DFT results

trigonal K$_3$ClI$_2$ [P$\bar{3}$m1], substitutional S on the I site (S$_{I}$), substitution level 1/8; PBEsol; substitution energy: 2.78 eV
TiSeTe [P-6m2], Sb substituting for Te, 1 in 8; r²SCAN; electronic density of states near the Fermi level (within about 0.4 eV): 0.610 states/eV per atom